With HSE06, we obtain for Ti5ZnAl4 [P4/mmm] a DOS near E_F (about ±0.2 eV) of 0.621 states/eV per atom.
Calculations on In₂Bi₂S₅ [P3̄m1, trigonal] with rVV10 yield a DOS near E_F (about ±0.2 eV) of 0.205 states/eV per atom, a Hill-averaged shear modulus G_H of 20.44 GPa, a Hill-averaged Young's modulus of 53.06 GPa, an elastic stiffness constant C11 of 84.89 GPa, an elastic stiffness constant C12 of 35.33 GPa and an elastic stiffness constant C13 of 29.38 GPa.
With LDA, we obtain for RuPdSi [F4̄3m, cubic] a DOS near E_F (about ±0.2 eV) of 0.685 states/eV per atom and an avg. Fermi velocity v_F of 5.189 10⁵ m/s.
With vdW-DF-cx, we obtain for WAlO₄ [Cmmm, orthorhombic] a DOS near E_F (about ±0.2 eV) of 0.202 states/eV per atom.
Calculations on Mo₂RuCu [Cmmm, orthorhombic] (cell parameters taken from Ta₂RuCu) with PBEsol yield a DOS near E_F (about ±0.2 eV) of 0.874 states/eV per atom, an avg. Fermi velocity v_F of 3.653 10⁵ m/s, a directionally averaged bare plasma frequency of 5.427 eV and a direction-averaged resistivity scaling figure of merit (ρ_0λ) of 7.989 10⁻¹⁶ Ω m².
With r2SCAN, we obtain for LaOs₂B₂ [Fddd, orthorhombic] a DOS near E_F (about ±0.2 eV) of 0.352 states/eV per atom.
Calculations on MoRuIrO₆ [P3m1, trigonal] ((0001) biaxial strain, ε_∥ = +1%, ε_⊥ = 0) with LDA yield a DOS near E_F (about ±0.2 eV) of 0.303 states/eV per atom, a spin polarization near E_F of -9.11 % and a maximum spin magnetic moment on a single atom of 1.515 μB.
With PBEsol, we obtain for FeNi₃Al₄ [P4/mmm, tetragonal] (+2.4% (100) biaxial strain) a DOS near E_F (about ±0.2 eV) of 0.608 states/eV per atom, an elastic strain energy of 10.85 meV atom⁻¹ and a mean biaxial stress (tension positive) of 5.871 GPa.